Calculated properties

In experiments on PbS (Fm-3m) at ambient pressure, the longitudinal speed of sound is 3.75 km/s (298 K) and the transverse speed of sound is 1900 m/s (300 K, ultrasonic pulse-echo). In experiments on PbS (cubic, Fm-3m) at ambient pressure, the Debye temperature is 227 K (single crystal). Calculations on rock-salt lead monosulfide (at a pressure of 4 GPa) with WC yield a longitudinal acoustic velocity (polycrystalline average) of 4.012 km/s, a S-wave velocity of the polycrystalline material of 2.167 km/s and a θD^el of 247.9 K.